Computed values

At the LDA level, Cd1 P1 S1 Se2 (space group C2/m) shows a calculated band gap of 1.1 eV.